Computed values

Formula	Space group	System	Functional	Remark	Energy of substitution [eV]
Hf₃Ti₃GeSi₂	No. 157	Ta_Hf center, sublattice concentration 1/9	optB88-vdW	doubtful: it includes the strain energy of another functional's geometry	0.4
YScSe₂	No. 166	Cl_Se center, sublattice concentration 1/14	DFT-LDA	doubtful: it includes the strain energy of another functional's geometry	0.7
BaMgPdZn	No. 160	In_Mg center, sublattice concentration 1/8	r²SCAN+D3(BJ)	-	-0.4
NbIr₄Al₅	No. 123	Sn_Al center (site 3 of 3), sublattice concentration 1/20	HSE	-	3.4
Sn3Ge5	Cm	Al substituting for Sn (site 3 of 3), 1 in 12	LAK	doubtful: it includes the strain energy of another functional's geometry	0.1
α-Sn	-	Hf_Sn center, sublattice concentration 1/32	r²SCAN	-	1.9
Ca₂Pt₃CuGa₄	No. 115	La_Ca center, sublattice concentration 1/8	HSE	-	-0.8
Mg3Cd3S5Te	Cm	P substituting for S (site 3 of 5), 1 in 15	r²SCAN	-	2.6
Sc4Se3S	Cmmm	B substituting for Se (site 2 of 2), 1 in 12	HSE	-	1.2
PtOF₂	-	Cl_F center (2-fold site) in a sheet, sublattice concentration 1/16	r²SCAN+D3(BJ)-ATM	doubtful: the cell isn't fully relaxed	1.3
MgRuIrGe	No. 216	Ca_Mg center, sublattice concentration 1/8	optB88-vdW	doubtful: it includes the strain energy of another functional's geometry	0.6
CaMgLa₂	No. 123	Sr_Ca center, sublattice concentration 1/8	AM05	doubtful: it includes the strain energy of another functional's geometry	0.1
ordered YCu₂Ga₀.₅Al₁.₅	No. 115	Ge_Ga center, sublattice concentration 1/4	HSE	-	-0.1
TaMoCo₃Al₇	No. 1	Si_Al center (next to 10 Al, 1 Mo and 1 Ta), sublattice concentration 1/21	MS-PBEl	doubtful: it includes the strain energy of another functional's geometry	0.2
Ga₃Al₄P₆As	No. 8	Si_Ga center (site 1 of 3), sublattice concentration 1/9	r²SCAN+rVV10	-	1.6
Ga5PSb4	I-4	Sn substituting for Ga (next to 4 Sb), 1 in 20	optB86b-vdW	doubtful: it includes the strain energy of another functional's geometry	0.6
Ni₅GeSi	No. 123	Al_Ge center, sublattice concentration 1/4	MACE-MPA-0 (machine-learned potential)	-	-0.6
ordered InP₀.₅As₀.₂₅Sb₀.₂₅	No. 121	S_As center, sublattice concentration 1/4	PET-OMat-S (machine-learned potential)	-	-0.5
Mg₂CuAlSe₄	No. 121	Na_Mg center, sublattice concentration 1/8	GGA-PBEsol	-	1.5
CsCaCO₃F	No. 189	Ge_C center (site 2 of 2), sublattice concentration 1/6	HSE	doubtful: it includes the strain energy of another functional's geometry	2.0
Tl₄PbTe₃	No. 140	Cl_Te center (8-fold site), sublattice concentration 1/12	BLYP	doubtful: it includes the strain energy of another functional's geometry	-0.8
Mg₃Cd₄S₄Se₃	No. 1	Bi_S center (next to 1 Cd and 3 Mg), sublattice concentration 1/8	GGA-PBEsol	-	3.8
La₂RhCo₃As₄	No. 21	Bi_As center (site 1 of 3), sublattice concentration 1/12	SevenNet-l3i5 (machine-learned potential)	-	1.8
Ta4Mo3	R3m	Nb substituting for Mo (next to 1 Mo and 7 Ta), 1 in 12	GGA-PBEsol	-	0.4